| Crystal | Case | Method | Remark | Result |
|---|---|---|---|---|
| splitting of SiI2OH* into SiI2* and OH* on the tetragonal MoSi2(112) surface with silicon as the outermost layer | - | harmonic transition-state theory on rev-vdW-DF2 | this method missed its lab check on barriers; a pose with a barely broken bond is lower; the saddle is mainly another motion than the bond's breaking | base-10 logarithm of the per-site reverse rate constant in s⁻¹ at 300 °C and unit coverages 9.3 |
| elementary step Zn(C2H5)2F* + * → Zn(C2H5)F* + C2H5* on Rh(111) | - | harmonic transition-state theory on optB88-vdW//rev-vdW-DF2 | the same calculation in rev-vdW-DF2 missed its lab check on barriers; no saddle, as the path falls straight to the products; a reactant or product has no intact minimum; further bonds break past the saddle | base-10 logarithm of the per-site reverse rate constant in s⁻¹ at 300 °C and unit coverages 6.2 |
| *AlHF → *AlH + *F over Ir(111) | - | harmonic transition-state theory on optB88-vdW//rev-vdW-DF2 | the same calculation in rev-vdW-DF2 missed its lab check on barriers | base-10 logarithm of the per-site reverse rate constant in s⁻¹ at 300 °C and unit coverages 12.3 |
| the reaction TaH3Cp2* → TaH3(Cp)* + (Cp)* on Si-terminated TaSi2(10-12) | - | harmonic transition-state theory on RPBE//rev-vdW-DF2 | the surface itself rearranges; it probably has a faster way to split; DFT didn't follow the whole path | base-10 logarithm of the per-site reverse rate constant in s⁻¹ at 300 °C and unit coverages -1.8 |
| reaction SiH3SiH2SiH2* → SiH3SiH2* + SiH2* on Si/Ti-terminated C54-TiSi2(131) (axes a < b < c) | - | harmonic transition-state theory on optB88-vdW//rev-vdW-DF2 | the same calculation in rev-vdW-DF2 missed its lab check on barriers; an adsorbate has partly split; the barrier may be too low, as DFT didn't follow the whole path | base-10 logarithm of the per-site reverse rate constant in s⁻¹ at 300 °C and unit coverages 1.8 |
| the reaction Mo(NH3)Cl4* → MoCl4* + NH3* on Mo/N-terminated β-Mo2N(001) | - | harmonic transition-state theory on r²SCAN+rVV10//rev-vdW-DF2 | the same calculation in rev-vdW-DF2 missed its lab check on barriers; may include the slab's own magnetism; the program warned about an electronic state; only an estimate, as no saddle converged | base-10 logarithm of the per-site reverse rate constant in s⁻¹ at 300 °C and unit coverages 1.6 |
| reaction Ru(Me-amd)2(CO)* → Ru(Me-amd)(CO)* + Me-amd* on Ru(10-11) | Me-amd: N,N'-dimethylacetamidinate | harmonic transition-state theory on RPBE//rev-vdW-DF2 | close to its periodic image, so may depend on the cell's size | base-10 logarithm of the per-site reverse rate constant in s⁻¹ at 300 °C and unit coverages 7.3 |
| elementary step SiBrCH3* + * → CH3* + SiBr* on Mo(110) | - | harmonic transition-state theory on rev-vdW-DF2 | this method missed its lab check on barriers; a reactant or product has no intact minimum | base-10 logarithm of the per-site reverse rate constant in s⁻¹ at 300 °C and unit coverages 2.8 |
| surface step SiF2I2(ads) → SiF2I(ads) + I(ads) on CsCl-structured RuSi(110) with mixed Ru/Si termination | - | harmonic transition-state theory on optB88-vdW//rev-vdW-DF2 | the same calculation in rev-vdW-DF2 missed its lab check on barriers; it probably has a faster way to split | base-10 logarithm of the per-site reverse rate constant in s⁻¹ at 300 °C and unit coverages -4.0; log10 of the reactive sticking coefficient at 300 °C 0.0 |
| decomposition of adsorbed cyclo[CH(SiI)CHCHCHCH] into the adsorbates cyclo[CH(Si)CHCHCHCH] and I on ScSi(010) terminated by Sc and Si (unit cell with c < a < b) | - | harmonic transition-state theory on r²SCAN+rVV10//rev-vdW-DF2 | the same calculation in rev-vdW-DF2 missed its lab check on barriers; the program warned about an electronic state; the path may rise further; a lower path, on which other bonds change too, may exist; the barrier may be far too high, as the path may not begin at the reactant's lowest pose; only an estimate, as no saddle converged | base-10 logarithm of the per-site reverse rate constant in s⁻¹ at 300 °C and unit coverages -11.8 |
| the reaction WO2Cl* → WO2* + Cl* on Si-terminated tetragonal WSi2(112) | - | harmonic transition-state theory on rev-vdW-DF2 | this method missed its lab check on barriers; the surface itself rearranges; the saddle has no imaginary mode on a rigid slab | base-10 logarithm of the per-site reverse rate constant in s⁻¹ at 300 °C and unit coverages 8.2 |
| Co(PF3)3* → Co(PF3)2* + PF3* on Co/Si-terminated CoSi(100) | - | harmonic transition-state theory on rev-vdW-DF2 | this method missed its lab check on barriers; a bond is so stretched that an adsorbate may be little more than its pieces; no saddle, as the path falls straight to the products | base-10 logarithm of the per-site reverse rate constant in s⁻¹ at 300 °C and unit coverages 0.7 |